DFT results

| crystal | space group | theory | incompressibility [GPa] |
|---|---|---|---|
| Fr$_2$KH$_3$ | I4/mmm | DFT (PBEsol) | 10 |
| Rb$_2$NaTlI$_4$ | P2/m | SevenNet-0+D3(BJ) (machine-learned potential) | 13 |